Calculated properties

Formula  System  Theory  Remark  Result
reaction in water of the OH⁻ anion with the silicon nitride model compound Si(NH<sub>2</sub>)<sub>2</sub>F-N(SiH<sub>3</sub>)<sub>2</sub> to break the Si–N bond  3 additional explicit water molecules, 1 M etchant, associative mechanism  LC-ωPBE-D3(BJ)/SMD//B3LYP-D4  this method missed its lab check  free energy of the pre-reaction complex with respect to the isolated reactants at 25 °C 39.1 kJ/mol; Gibbs free energy difference ΔG at 25 °C of transition state 1 (Si-O formation accompanied by H transfer) with respect to the sum of the isolated reactants 56.1 kJ/mol; ΔG of the adduct intermediate with respect to the separate reactants at 25 °C -0.1 kJ/mol; Gibbs free energy change ΔG on going from the separated reactants to the second TS (Si–N scission) at 25 °C 52.3 kJ/mol; G<sub>rel</sub> of the product complex (25 °C, reference: infinitely separated reactants) -24.1 kJ/mol
Si-O scission by H<sub>3</sub>PO<sub>4</sub>(aq) in Si(OH)<sub>3</sub>-OTi(OH)<sub>3</sub> (Ti silicate cluster)  3 additional explicit water molecules, 1 M etchant, associative mechanism  r2SCAN-D4/SMD//B3LYP-D4  this method missed its lab check; includes the metal's uptake of water; the metal may hold too few waters; forms with a further bridge, which can be much lower, were left out  free energy of the pre-reaction complex with respect to the isolated reactants at 25 °C -2.6 kJ/mol; Gibbs free energy of the first transition state (Si-O bond formation) relative to the separated reactants at 25 °C 51.0 kJ/mol; Gibbs energy change from the separated reactants to the first intermediate (adduct) at 25 °C 38.2 kJ/mol; Gibbs free energy change from the isolated reactants to the second transition state (hydrogen transfer) at 25 °C 62.7 kJ/mol; Gibbs free energy of the second intermediate (adduct) relative to the separated reactants at 25 °C 44.4 kJ/mol; ΔG(TS3, Si–O cleavage + H transfer) vs. separated reactants at 25 °C 58.6 kJ/mol
the aqueous cleavage of the Si-O bond of SiF2-O in the ring SiF2O(SiH2O)2 (a cluster model of strained SiO2) by water  3 further explicit waters, in pure water, associative path  LC-ωPBE-D3(BJ)/SMD//B3LYP-D4  this method missed its lab check  free energy of the pre-reaction complex with respect to the isolated reactants at 25 °C 18.0 kJ/mol; Gibbs free energy of the first transition state (Si-O bond formation) relative to the separated reactants at 25 °C 37.0 kJ/mol; Gibbs energy change from the separated reactants to the first intermediate (adduct) at 25 °C 28.3 kJ/mol; Gibbs free energy change from the isolated reactants to the second transition state (hydrogen transfer) at 25 °C 27.2 kJ/mol; Gibbs free energy of the second intermediate (adduct) relative to the separated reactants at 25 °C 26.6 kJ/mol; ΔG(TS3, Si–O cleavage + H transfer) vs. separated reactants at 25 °C 32.4 kJ/mol
hydrolysis of the Al–O bond in the Al<sub>2</sub>O<sub>3</sub> cluster model AlF<sub>2</sub>(H<sub>2</sub>O)-OAl(OH)<sub>2</sub>(H<sub>2</sub>O) by H2O in aqueous solution  hydrolysis pathway, in pure water, 3 extra water molecules treated explicitly  LC-ωPBE-D3(BJ)/SMD//B3LYP-D4  this method missed its lab check; includes the metal's uptake of water; the metal may hold too few waters; forms with a further bridge, which can be much lower, were left out  free energy of the pre-reaction complex with respect to the isolated reactants at 25 °C -38.2 kJ/mol; free energy change from the separate reactants to the Al-O bond-breaking transition state at 25 °C 13.0 kJ/mol; G<sub>rel</sub> of the product complex (25 °C, reference: infinitely separated reactants) -11.3 kJ/mol
the aqueous cleavage of the Si-Si bond of Si(OSiH3)3-SiH3 (a cluster model of silicon under its native oxide) by OH⁻  3 further explicit waters, etchant at 1 mol/L, associative path  LC-ωPBE-D3(BJ)/SMD//B3LYP-D4  this method missed its lab check  free energy of the pre-reaction complex with respect to the isolated reactants at 25 °C 45.8 kJ/mol; Gibbs free energy difference ΔG at 25 °C of transition state 1 (Si-O formation accompanied by H transfer) with respect to the sum of the isolated reactants 49.2 kJ/mol; Gibbs energy change from the separated reactants to the first intermediate (adduct) at 25 °C 10.0 kJ/mol; ΔG<sub>TS2</sub> (Si-Si breaking, T = 25 °C, relative to the free reactants) 47.1 kJ/mol; G(INT2) − G(separated reactants) at 25 °C (bond broken, new group on the center) 5.5 kJ/mol; G<sub>rel</sub> of the product complex (25 °C, reference: infinitely separated reactants) -118.6 kJ/mol
the aqueous cleavage of the Ge-Si bond of Ge(SiH3)3-SiH3 (a cluster model of SiGe) by HF  3 further explicit waters, etchant at 1 mol/L, direct path with no adduct  r2SCAN-D4/SMD//B3LYP-D4  this method missed its lab check  free energy of the pre-reaction complex with respect to the isolated reactants at 25 °C 32.1 kJ/mol; relative Gibbs energy of the TS at 25 °C (Ge-F formation, Ge-Si cleavage and 4 H transfers, separated reactants = 0) 198.5 kJ/mol; G<sub>rel</sub> of the product complex (25 °C, reference: infinitely separated reactants) 52.2 kJ/mol
the aqueous cleavage of the Si-As bond of Si(OH)3-AsH2 (a cluster model of arsenic-doped silicon) by F⁻  3 further explicit waters, etchant at 1 mol/L, associative path  ωB97M-V/C-PCM//B3LYP-D4  this method missed its lab check  free energy of the pre-reaction complex with respect to the isolated reactants at 25 °C 4.0 kJ/mol; Gibbs free energy of the first transition state (Si-F bond formation) relative to the separated reactants at 25 °C 34.7 kJ/mol; Gibbs energy change from the separated reactants to the first intermediate (adduct) at 25 °C 18.3 kJ/mol; G(INT2) − G(separated reactants) at 25 °C (bond broken, new group on the center) -20.3 kJ/mol; free energy of the third activated complex (H transfer) relative to the sum of the individual reactant free energies at 25 °C -2.0 kJ/mol; G<sub>rel</sub> of the product complex (25 °C, reference: infinitely separated reactants) -46.8 kJ/mol
reaction in water of the HF<sub>2</sub>⁻ anion with the silicon nitride model compound Si(NH<sub>2</sub>)<sub>2</sub>F-NHSiH<sub>3</sub> to break the Si–N bond  4 additional explicit water molecules, 1 M etchant, associative mechanism  LC-ωPBE-D3(BJ)/SMD//B3LYP-D4  this method missed its lab check  free energy of the pre-reaction complex with respect to the isolated reactants at 25 °C 17.6 kJ/mol; Gibbs free energy difference ΔG at 25 °C of transition state 1 (Si-F formation accompanied by H transfer) with respect to the sum of the isolated reactants 39.4 kJ/mol; Gibbs energy change from the separated reactants to the first intermediate (adduct) at 25 °C 5.5 kJ/mol; Gibbs free energy change from the isolated reactants to the second transition state (hydrogen transfer) at 25 °C 7.4 kJ/mol; Gibbs free energy of the second intermediate (adduct) relative to the separated reactants at 25 °C -28.4 kJ/mol; free energy of the Si–F bond-forming transition state TS3 relative to the isolated reactants at 25 °C 20.0 kJ/mol
aqueous-phase scission of the silicon–germanium bond in SiH<sub>2</sub>(OH)-Ge(SiH<sub>3</sub>)<sub>3</sub> (a molecular model for SiGe) by the F⁻ ion  3 additional explicit water molecules, 1 M etchant, associative mechanism  PBE0-D3(BJ)/SMD//B3LYP-D4  this method missed its lab check  free energy of the pre-reaction complex with respect to the isolated reactants at 25 °C 14.3 kJ/mol; Gibbs free energy of the first transition state (Si-F bond formation) relative to the separated reactants at 25 °C 41.7 kJ/mol; Gibbs energy change from the separated reactants to the first intermediate (adduct) at 25 °C 21.8 kJ/mol; Gibbs free energy change ΔG on going from the separated reactants to the second TS (Si–Ge scission) at 25 °C 48.5 kJ/mol; G(INT2) − G(separated reactants) at 25 °C (bond broken, new group on the center) -2.0 kJ/mol; free energy of the third activated complex (H transfer) relative to the sum of the individual reactant free energies at 25 °C 17.9 kJ/mol
HF-promoted Si–N hydrolysis of the silicon nitride model cluster Si(OH)<sub>3</sub>-NH<sub>2</sub> in water  3 additional explicit water molecules, 1 M etchant, associative mechanism  r2SCAN-D4/SMD//B3LYP-D4  this method missed its lab check  free energy of the pre-reaction complex with respect to the isolated reactants at 25 °C -10.9 kJ/mol; Gibbs free energy of the first transition state (Si-O bond formation) relative to the separated reactants at 25 °C 4.8 kJ/mol; ΔG of the adduct intermediate with respect to the separate reactants at 25 °C -12.7 kJ/mol; Gibbs free energy ΔG at 25 °C of the second transition state, in which the Si–N bond breaks and H is transferred, referenced to infinitely separated reactants 2.7 kJ/mol; G<sub>rel</sub> of the product complex (25 °C, reference: infinitely separated reactants) -72.7 kJ/mol
Si-O scission by H<sub>3</sub>PO<sub>4</sub>(aq) in Si(OH)<sub>3</sub>-OHf(OH)<sub>3</sub> (Hf silicate cluster)  3 additional explicit water molecules, 1 M etchant, associative mechanism  LC-ωPBE-D3(BJ)/SMD//B3LYP-D4  this method missed its lab check; includes the metal's uptake of water; the metal may hold too few waters; forms with a further bridge, which can be much lower, were left out  free energy of the pre-reaction complex with respect to the isolated reactants at 25 °C -60.3 kJ/mol; Gibbs free energy difference ΔG at 25 °C of transition state 1 (Si-O formation accompanied by H transfer) with respect to the sum of the isolated reactants -2.7 kJ/mol; ΔG of the adduct intermediate with respect to the separate reactants at 25 °C -15.0 kJ/mol; Gibbs free energy change ΔG on going from the separated reactants to the second TS (Si–O scission) at 25 °C 2.4 kJ/mol; G<sub>rel</sub> of the product complex (25 °C, reference: infinitely separated reactants) -44.7 kJ/mol
corner-site Si–N bond hydrolysis of Si(OH)-NH in the Si<sub>4</sub>(NH)<sub>6</sub> cage (cluster representing silicon nitride, H substituents on the other corners, water as solvent, H<sub>3</sub>PO<sub>4</sub> as promoter)  3 additional explicit water molecules, 1 M etchant, associative mechanism  LC-ωPBE-D3(BJ)/SMD//B3LYP-D4  this method missed its lab check  free energy of the pre-reaction complex with respect to the isolated reactants at 25 °C -22.4 kJ/mol; Gibbs free energy of the first transition state (Si-O bond formation) relative to the separated reactants at 25 °C 1.7 kJ/mol; Gibbs energy change from the separated reactants to the first intermediate (adduct) at 25 °C -43.0 kJ/mol; Gibbs free energy change from the isolated reactants to the second transition state (hydrogen transfer) at 25 °C -26.3 kJ/mol; Gibbs free energy of the second intermediate (adduct) relative to the separated reactants at 25 °C -50.5 kJ/mol; free energy of the Si–O bond-forming transition state TS3 relative to the isolated reactants at 25 °C 1.8 kJ/mol